Simulation summary

Compound & System & Functional & Remark & O weight at the valence band maximum (VBM) & Ti weight at the valence band maximum (VBM) & CBM Ti fraction \\
\hline
rutile TiO2 & (001) film strained 25% of the way to the lattice of MoO2, space group I212121 & r2SCAN+rVV10 & not checked against measurements; its symmetry isn't settled & 0.95 & 0.05 & 0.96 \\